DFT results

inverse Heusler CoFe$_2$Ge, isolated Cu solute atom; r²SCAN; solution energy of Cu relative to its pure element 0.02 eV; E$_{sol}$(Cu) at the solubility limit 0.02 eV; change in crystal volume on incorporating a single copper impurity 1.9 Å3; heat of solution at saturation minus that from the element 0.00 eV